| compound | symmetry | system | functional | remark | result |
|---|---|---|---|---|---|
| clean m-HfO2(001) | - | surface Hf atom (bonded to 6 O, and to Co of the adsorbate; 1.1 Å below the adsorbate-free surface's top heavy atom) beside intact adsorbed CoCp(CO)2, 0.95 nm⁻² coverage | r2SCAN+rVV10 | the surface is metastable, as it has a lower form; a bond of the surface opens | Hf-O bond length (min) 1.97 angstrom; maximum Hf–O bond length 2.39 angstrom; Hf–Co bond length to the adsorbate 2.91 angstrom |
| hydroxylated (111) surface of bixbyite Y2O3 with 3.1 bridging OH groups per nm², following adsorption of 4.1 HCl per nm² | - | lateral cell area of 1.94 nm² | r2SCAN+rVV10 | a rebuilt layer, which a real surface needn't reach; from a provisional projection | pre-modification mean ICOHP of the back bonds to O that survive, at surface Y that becomes bonded to 1 added Cl -3.55 eV; final-state average ICOHP of the unbroken back bonds to O of surface Y atoms having 1 added Cl neighbours -3.22 eV |
| (0001) face of beta-Si3N4 carrying 6.0 NH2 sites and 6.0 NH sites per nm² | - | band of the torsion of NH2 bonded to Hf (2 modes per cell) at the reacting site after the step N-H* + N-Hf(NH2)3* → (N)2Hf(NH2)2* + NH3 (earlier: HfCl4 binds at N-H and loses Cl as HCl, then NH3 replaces the grafted group's Cl with NH2, releasing HCl (three times)), lateral cell size 1.5 nm² | r2SCAN+rVV10 | not checked against measurements; the product may have lower forms; less sure, as it couples to atoms that were held | out-of-plane IR intensity per cell 1.3 km/mol |
| HCl* → Cl* + H* step on Al-terminated RuAl(100) carrying a preadsorbed chlorine density of 5.6 per nm² | - | simulation cell of 1.07 nm² in the surface plane | harmonic transition-state theory on rev-vdW-DF2 | this method missed its lab check on clean surfaces' barriers; an adsorbed state may be short-lived; the search may have missed a lower arrangement of the layer | log10 of the rate constant of the forward reaction in s⁻¹ at 200 °C 9.3; log10 of the rate constant of the forward reaction in s⁻¹ at 300 °C 10.0; log10 of the rate constant of the forward reaction in s⁻¹ at 400 °C 10.5 |
| alpha-cristobalite SiO2 (101) surface carrying 4.9 × 10¹⁴ single silanols/cm² | - | band of the torsion of OH bonded to Si (one mode per cell) at the reacting site before the step O-HfCl3* + iPrOH → O-HfCl2(OiPr)* + HCl (earlier: HfCl4 binds at O-H and loses Cl as HCl), lateral cell size 1.6 nm² | r2SCAN+rVV10 | such values missed their lab check in r2SCAN+rVV10 | harmonic frequency 509 cm⁻¹; ν̃_harm with H replaced by ²H 369 cm⁻¹ |
| 4H-silicon carbide | - | As substitutional on Si next to a Mg substitutional on Si (As_Si–Mg_Si), 4H polytype, charge 0, spin 1/2, on the quasi-cubic site of Si and the quasi-cubic site of Si, about C1 symmetry, nucleus: Si with 4 C at 1.87 to 1.89 Å, 1.87 Å from the atom with the most spin | hybrid DFT (HSE06) | the isotropic part lacks core polarization | ²⁹Si principal hyperfine coupling constant (smallest in magnitude) 27.6 MHz; middle principal silicon-29 HFC value by magnitude 28.5 MHz; largest-magnitude principal component of A(²⁹Si) 29.5 MHz |
| aqueous cleavage of the Si-O bond of Si(CH3)2-O in the ring Si(CH3)2O(SiH2O) (a cluster model of a low-k organosilicate) by water | - | neat H₂O, associative path, 3 added explicit H₂O | LC-ωPBE-D3(BJ)/SMD//B3LYP-D4 | this method missed its lab check | largest free energy barrier at 25 °C measured from the reactants or any preceding minimum 56.5 kJ/mol; common logarithm of the transition-state theory (TST) rate per bond per second in pure water at 25 °C 2.9 |
| N2H4 adsorbed on Ru(10-15) precovered with 1.2 chd per nm² | - | 1.69 nm² cell, chd: 1,3-cyclohexadiene | rev-vdW-DF2 | this method missed its lab check on clean surfaces | adsorption energy, with more negative values meaning stronger binding -1.62 eV |
| Al-Ca compound Al2Ca | Fd-3m | O at an interstitial site next to an Al vacancy (O_i–V_Al) | DFT (r2SCAN) | - | point-defect relaxation volume from a 192-site supercell calculation 7.3 Å3; shortest defect–Al distance 1.82 angstrom; separation between the O defect and the vacancy center 2.74 angstrom; Bader charge on the O point-defect atom -1.78 e |
| zinc-blende gallium antimonide | - | Pt substitutional on Ga (Pt_Ga) | r2SCAN+rVV10 with HSE06 band edges | an unsure finite-size correction; spin-orbit coupling matters here, and is left out; less sure for a partly filled d or f shell | acceptor ionization energy (-/0) 0.23 eV; E_CBM - E(-/0) 0.65 eV |
| copper occupying aluminum sites at a Σ7 (321)/[-111] symmetrical tilt boundary in NiAl with the CsCl structure | - | 3.26 solute atoms/nm² | DFT (r2SCAN) | - | minimum Cu–Ni separation 2.42 angstrom; minimum Cu–Al separation 2.49 angstrom; Bader-analysis charge state of the copper solute (negative = electrons gained) -0.39 e; expansion normal to the boundary relative to the clean boundary -0.10 angstrom |
| Hf on Si's site near the interface of HfO2 on Si(001) | - | 1.3 Å into the Si from interface 2, the lower (001) face of Si against HfO2, at a site bonded to 4 Si | DFT (r2SCAN) | one site in one model; one charge is only metastable; includes a wider rearrangement of the stack; its depth differs with its charge | thermodynamic charge-state transition energy (+1/0) from the top of the silicon valence band -0.09 eV |